Crystal & Space group & Theory & Result \\
\hline
lanthanum palladium platinum silicide LaPd2PtSi & I4mm & r2SCAN & shear modulus of elasticity 45.7 GPa; elastic modulus 123 GPa; transverse contraction ratio 0.35; density ρ 10.2 g cm⁻³; bulk modulus under hydrostatic loading 136 GPa; universal anisotropy factor AU 0.10 \\
strontium scandium sulfide Sr2ScS3 & P-3m1 & r2SCAN & bare Drude plasma energy 2.83 eV; minimum principal-axis bare plasma energy ħω_p,min 1.27 eV; lowest-energy plasmon 1.65 eV; interband absorption edge 0.83 eV; transparency window width above the plasmon energy 0.00 eV; solar absorptivity of the opaque material 69 % \\
tantalum nickel boride Ta2Ni3B2 & Cmmm & r2SCAN & average Ta Bader charge 1.47 e; average Ni Bader charge -0.31 e; average B Bader charge -1.00 e \\
intermetallic CsRb5Bi2 & P3m1 & HSE06 & computed minimum vertical gap between the valence and conduction bands 0.46 eV; computed energy gap including spin-orbit interaction 0.00 eV \\